DFT results

When TaVAl6 in Cmmm is calculated with GGA-PBEsol, the mean Ta–neighbor distance (12 nearest neighbors) is 2.782 Å.